First-principles data

formula; symmetry; system; method; remark; result
SmPO4; P21/c; -; r2SCAN; -; "clamped-ion dielectric permittivity ε(∞) 3.31; ionic dielectric constant ε_ion 7.69; refraction index 1.82; birefringence 0.067; normal-incidence reflectivity from ε∞ 0.084; high-frequency polarizability α∞ 7.40 Å³ per formula unit"
K2AgTaS4; Fddd; -; r²SCAN+rVV10; -; formation energy per atom -1.18 eV atom⁻¹
H; Pa-3; -; r²SCAN+rVV10; At 298 K the displacement of H is too large for harmonic theory to hold; root-mean-square displacement of H along one axis at 0 K 0.313 Å
Ag2CuPS4; I-4; electrons in the conduction band; r²SCAN+SOC; -; "maximum PF/τ at room temperature with a Seebeck coefficient of at least 100 μV/K in magnitude 1.9 ×10¹⁰ W/(m K² s); maximum PF/τ at 600 K with a Seebeck coefficient of at least 100 μV/K in magnitude 5.5 ×10¹⁰ W/(m K² s)"
AgSO4·H2O; P-1; -; r²SCAN+rVV10; -; "mean Ag on-site force constant 185 N/m; mean H on-site force constant 248 N/m; mean S on-site force constant 1113 N/m; mean O on-site force constant 386 N/m"
Sr3CaO4; Pm-3m; -; r2SCAN; -; "mean Sr on-site force constant 140 N/m; mean Ca on-site force constant 91 N/m; mean O on-site force constant 95 N/m"
Li2NiW2O8; P-1; -; r²SCAN+U; -; "F_vib(50 K) 74 meV atom⁻¹; F_vib(100 K) 73 meV atom⁻¹; F_vib(200 K) 65 meV atom⁻¹; F_vib(298 K) 51 meV atom⁻¹; F_vib(600 K) -28 meV atom⁻¹; F_vib(1000 K) -186 meV atom⁻¹"
Ti2In2N; R-3m; -; r2SCAN; -; electrical resistivity at 300 K 35.0 μΩ·cm
La11Y5O24; C2; holes; HSE06+SOC; -; "Seebeck coefficient (1e+18 cm⁻³ doping, 900 K) 775 uV/K; Seebeck coefficient (1e+19 cm⁻³ doping, 900 K) 577 uV/K; Seebeck coefficient (1e+20 cm⁻³ doping, 900 K) 380 uV/K; Seebeck coefficient (1e+21 cm⁻³ doping, 900 K) 193 uV/K"
Sr2B2S5; P1; -; r²SCAN+rVV10 and r²SCAN; signs depend on the cell's orientation; "piezoelectric coefficient d11 4.0 pC/N; piezoelectric coefficient d12 -0.4 pC/N; piezoelectric coefficient d13 3.2 pC/N; piezoelectric coefficient d14 2.0 pC/N; piezoelectric coefficient d15 6.1 pC/N; piezoelectric coefficient d16 8.5 pC/N"
BaCdAsF; P4/nmm; -; r2SCAN; -; average volume per atom 23.5 A^3/atom
α-NaOH; Cmcm; -; r²SCAN+rVV10; "has imaginary modes; without LO-TO splitting"; top zone-centre optical mode 3790 cm^-1